Calculated properties

Task: estimate the r2SCAN+rVV10 result for BaSrCeBiO6 (No. 2).
Answer: D_calc 6.86 g cm⁻³, ΔE vs. competing phases 39 meV/atom and E_coh 5.56 eV atom⁻¹

Task: estimate the r2SCAN meta-GGA result for BaPtZn2 (No. 63).
Answer: D_calc 8.22 g cm⁻³, ΔE vs. competing phases -2 meV/atom, E_coh 3.26 eV atom⁻¹ and density of states at the Fermi energy 0.44 per eV per atom

Q: What does r2SCAN meta-GGA give for a (1 1 3)-oriented surface of Pt8In2As (No. 123)?
A: The work function is 5.01 eV.

Task: estimate the anisotropic Eliashberg theory in r2SCAN result for ScZr4N4 (No. 12) (spin-orbit: if heavy).
Answer: anisotropic Migdal–Eliashberg critical temperature T_c (r²SCAN, SOC-corrected where applicable) 6.7 K